{"compound": "zinc-blende carborundum", "system": "Cd on the C site, defect charge +1, spin moment 3 μB, concentration 1·10²⁰ cm⁻³, neglecting scattering by free electrons and holes", "method": "PBEsol (partly with r2SCAN force constants) + T-matrix and Boltzmann transport", "remark": "the same calculation in r2SCAN missed its lab check on dopants that give free carriers; the defect's scattering is probably a little low; leaves out scattering by the defect's spin or reorientation; from a small supercell, whose images affect the defect strongly", "mean phonon-defect scattering rate (2 THz) [ns⁻¹]": 450, "mean phonon-defect scattering rate (3 THz) [ns⁻¹]": 15, "mean phonon-defect scattering rate (4 THz) [ns⁻¹]": 14, "mean phonon-defect scattering rate (6 THz) [ns⁻¹]": 55, "mean phonon-defect scattering rate (8 THz) [ns⁻¹]": 160, "mean phonon-defect scattering rate (12 THz) [ns⁻¹]": 150}